{"compound": "Mo3CrC3", "space_group": "Amm2, No. 38", "method": "r2SCAN meta-GGA", "calculated energy gap [eV]": 0.00}
{"compound": "V3Se5", "space_group": "C2/m, No. 12", "method": "r2SCAN+rVV10", "formation energy per atom [eV per atom]": -0.96}
{"compound": "V5Mn2Zn3", "space_group": "Pmm2, No. 25", "method": "r2SCAN meta-GGA", "remark": "the magnetic order is undecided", "max. atomic moment [μB]": 2.67, "saturation magnetization [T]": 0.03, "magnitude of the spin polarisation P at the Fermi energy [%]": 20}
{"compound": "ZrSn2O6", "space_group": "Pbcn, No. 60", "method": "r2SCAN+rVV10", "calculated energy gap [eV]": 3.32}
{"compound": "CaTiAs2", "space_group": "P4/nmm, No. 129", "method": "r2SCAN meta-GGA", "ρ [g/cm³]": 3.98, "cohesive energy [eV per atom]": 4.12, "density of states at the Fermi energy [per eV per atom]": 0.07}
{"compound": "CuTaWO7", "space_group": "Cc, No. 9", "method": "r2SCAN+rVV10", "net spin moment [μB/atom]": 0.00}
{"compound": "Mo2SiO5", "space_group": "P63/mmc, No. 194", "method": "r2SCAN meta-GGA", "net spin moment [μB/atom]": 0.00}
{"compound": "Tc3CN", "space_group": "P63mc, No. 186", "method": "r2SCAN meta-GGA", "B_0 [GPa]": 372}
{"compound": "MnGaO3", "space_group": "Pnma, No. 62", "method": "r2SCAN meta-GGA", "spin-spiral energy gain over the lowest collinear state [meV per magnetic atom]": 0.0, "turn angle per unit length of the magnetic spiral [° per nm]": 0, "departure from collinearity between the closest mutually rotated neighbouring moments in the spiral [°]": 0.00, "fraction of the spin-twist energy cost canceled by competing exchange interactions [%]": 85}
{"compound": "Ti4Mn2InSn", "space_group": "P-4m2, No. 115", "system": "(101) slab", "method": "r2SCAN meta-GGA", "surface energy σ [J/m^2]": 1.80}
{"compound": "ordered Hg0.2Cd0.8Te", "space_group": "R3m, No. 160", "method": "HSE06+D3", "mean atomic volume [Å³/atom]": 33.5}
{"compound": "infinite-layer NdNiO2", "method": "DFT (PBEsol)", "B_0 [GPa]": 172}
{"compound": "Bi2O3", "space_group": "P62, No. 171", "method": "DD-RSH-CAM with spin-orbit coupling", "calculated excess of the smallest direct bandgap over the fundamental bandgap at the DD-RSH-CAM level [eV]": 0.10}
{"compound": "ZrTi2N4", "space_group": "Cmcm", "method": "PET-MAD, harmonic, on a structure that the potential relaxed and DFT didn't", "wavenumber of the lowest-lying q = 0 optical phonon computed with an ML potential (negative for an unstable mode) [cm-1]": 91, "highest zone-centre mode wavenumber from an ML force field neglecting LO/TO splitting [cm-1]": 704, "lowest phonon frequency at cell-doubling wavevectors from a machine-learning potential (negative if imaginary) [cm-1]": 44, "most negative phonon frequency (MLIP, 0 if no imaginary modes) [cm-1]": 0, "maximum phonon frequency (machine-learning potential) [cm-1]": 731, "average vibrational frequency calculated with a machine-learned force field [cm-1]": 395}
{"compound": "NaSbBrF3", "space_group": "R32, No. 155", "method": "HSE06 hybrid DFT", "calculated energy gap [eV]": 4.70}
{"compound": "TiO(SO3)", "space_group": "R-3m, No. 166", "method": "r2SCAN+U+rVV10", "formation energy per atom [eV per atom]": -2.02}